Calculated properties

We ran the study of a defect (r2SCAN, against HSE06's band edges) on Co_In in In2SrO4 (Pnma) and found that its ΔH_f of the defect at E_F = E_VBM + E_g/2 in its most favorable growth limit is 1.06 eV.